bare Ru(0001), reaction AlMe3 → AlMe2* + Me* (AlMe3 = trimethylaluminium) at a full inhibitor layer of butanethiol (bound by BuSH → C4H9S* + ½ H2; 5.7 per nm²), 1.57 nm² cell by optB88-vdW//r²SCAN+rVV10 (remark: not checked against measurements; the inhibitors move aside, over an unknown barrier) -> reaction energy with the products still adsorbed, referenced to the separated reactants 0.46 eV
the reaction CH2NH2* → CH2* + NH2* on Mo(111) by rev-vdW-DF2 (remark: not checked against measurements) -> reaction energy for separately adsorbed reactants and products -0.76 eV
SiOCH model surface of methylated a-SiO$_2$ (2.8 Si-CH$_3$/nm², 1.4 OH/nm²), reaction O-H* + Hf(NMe2)4 → O-Hf(NMe2)3* + HNMe2 (Hf(NMe2)4 = tetrakis(dimethylamido)hafnium) at a full inhibitor layer of (dimethylamino)trimethylsilane (bound by SiMe3(NMe2) + H* → SiC3H9* + C2H7N; 0.7 per nm²), simulation cell cross-section 1.45 nm² by rev-vdW-DF2//r²SCAN+rVV10 (remark: not checked against measurements; one patch of a glass that a learned potential made; the slab may have a lower form) -> reaction energy with the products still adsorbed, referenced to the separated reactants -1.35 eV, ΔE, separated reactants → separated products -0.81 eV